compound	symmetry	system	method	result
Fe8Co2Ga	C2/m	(101) surface	DFT-r2SCAN	E_surf 2.42 J/m²
RuP₃	P1̄	-	DFT-HSE06	enthalpy of formation -0.71 eV/atom